First-principles data

Q: What does DFT-PBEsol give for ordered PtNiGe$_{0.5}$Si$_{1.5}$ [Pm]?
A: The average DOS within approximately ±0.2 eV of the Fermi level is 0.253 states/eV per atom.

Q: What does DFT-PBE give for LuIn$_{2}$Bi$_{2}$As [P$\bar{6}$m2] (pressure: 1.5 GPa)?
A: The average DOS within approximately ±0.2 eV of the Fermi level is 0.058 states/eV per atom.

Q: What does DFT-r2SCAN give for CeAgCuGe2 [I-4m2] (remark: doubtful)?
A: The average DOS within approximately ±0.2 eV of the Fermi level is 1.026 states/eV per atom and the degree of spin polarisation around E$_{F}$ is 75.07 %.

Task: estimate the DFT-r2SCAN result for Ti$_{2}$ZrMoC$_{4}$ [C2/m] (biaxially strained by -1% in the (001) plane).
Answer: average DOS within approximately ±0.2 eV of the Fermi level 0.325 states/eV per atom, strain energy 4.295 meV atom⁻¹ and average in-plane normal stress (+ tensile, − compressive) -6.278 GPa